Calculated properties

monolayer WSe2 on a polar monolayer of α-In2Se3-type Ga2Se3 (2×2 on √3×√3 cells, rotated by 30°, the polar layer strained to fit, the polar layer's dipole towards WSe2, which lies on its fourfold side) was studied in rev-vdW-DF2 (remark: not checked against measurements), where its electrostatic potential step (vacuum above minus below) equals 1.063 V.